First-principles data

bare W(110) slab, surface W atom (bonded to 10 W, and to O of the adsorbate; level with the adsorbate-free surface's top heavy atom; one of 2 alike) beside intact adsorbed acetone, adsorbed at an areal density of 0.88/nm² | r²SCAN on r²SCAN+rVV10 geometries | ground-state QTAIM charge of W: 0.24 e | q_Bader(W) with the core hole (hole charge included): -0.32 e | initial-state W 4f7/2 CLS range over like atoms (max − min): 0.13 eV
ruthenium monoaluminide (Pm-3m, no. 221), W occupying the Ru site at the (110) glide plane, sheared to the top of the [001] slip barrier, | r²SCAN (remark: this method probably overstates the magnetism) | Bader charge of W at the site nearest the fault plane: -0.72 e | d_NN(W), site closest to fault plane: 2.495 Å | Bader charge on W in the bulk-like region far from the fault: -0.24 e | shortest interatomic distance to W at a site far from the fault: 2.598 Å
W atom dissolved interstitially in amorphous W₃₉Si₂₃N₃₈, initial guess: largest voids, structure relaxed, mean across sites | r²SCAN (remark: a learned potential made the glass) | Bader partial charge of tungsten at rest, not at the saddle point: 1.24 e | QTAIM atomic volume of W at the equilibrium position: 14.3 Å3 | magnetic moment of W at its equilibrium site: 0.0 Bohr magnetons | shortest interatomic distance from W after relaxation: 2.05 Å
ditantalum carbide (P-3m1, no. 164), point defect W_Ta | r²SCAN | Bader charge on W: 0.36 e | local magnetic moment on W: 0.0 Bohr magnetons | relaxation volume ΔV_rel: -2.1 Å3 | d_min(W-C): 2.15 Å
2H-WS2 (P63/mmc), C on S's site next to a vacancy of W, 2H polytype, at the measured lattice, charge -2 | r²SCAN | q_Bader(W) for one atom 3.1 Å from the defect center: 1.38 e | q_Bader(S) for one atom 3.1 Å from the defect center: -0.73 e | q_Bader(S) for one atom 3.4 Å from the defect center: -0.68 e | 2-atom average of the S net atomic charge (Bader) at 3.6 Å from the defect center: -0.73 e | q_Bader(W) for one atom 3.7 Å from the defect center (lower of 2 distinct values at this distance): 1.37 e | Bader charge of one W atom 3.7 Å from the defect center (higher value of the 2 types at that distance): 1.47 e
F/a-Al₂O₃ at 7.2 F atoms nm⁻², W atom (bonded to 6 F, and to O of the surface) of intact adsorbed WF6, adsorbed at an areal density of 0.90/nm² | r²SCAN on r²SCAN+rVV10 geometries (remark: one small patch, and a learned potential made the glass; the surface is metastable, as it has a lower form; a bond of the surface opens; less sure, as electrons probably drifted into a level that the hole pulls down) | q_Bader(W) with the core hole (hole charge included): 3.18 e | number of electrons gained by the adsorbate on core-hole formation from Bader analysis, which overestimates the charge transfer: 0.48
Rh (Fm-3m), W migration by the vacancy mechanism, on Rh's site, paired with a vacancy of Rh | r²SCAN | net Bader charge of the W atom in the transition state: 1.16 e | m_W at the TS: 0.0 Bohr magnetons | V_rel (saddle point): -0.9 Å3 | closest W-Rh contact in the saddle-point configuration: 2.43 Å
2H-tungsten(IV) selenide, P_Se–N_Se, 2H polytype, experimental lattice constants, charge state 0 | r²SCAN | q_Bader(W) for one atom 1.5 Å from the defect center: 1.31 e | q_Bader(W) for one atom 2.7 Å from the defect center: 1.32 e | q_Bader(W) for one atom 2.8 Å from the defect center: 1.08 e | 2-atom average of the Se net atomic charge (Bader) at 2.8 Å from the defect center: -0.55 e | q_Bader(Se) for one atom 3.3 Å from the defect center: -0.55 e | q_Bader(W) for one atom 3.5 Å from the defect center: 1.32 e
copper dialuminide (I4/mcm, no. 140), point defect W_Cu | r²SCAN | Bader charge on W: -3.71 e | local magnetic moment on W: 0.0 Bohr magnetons | relaxation volume ΔV_rel: 10.7 Å3 | d_min(W-Cu): 2.49 Å | d_min(W-Al): 2.60 Å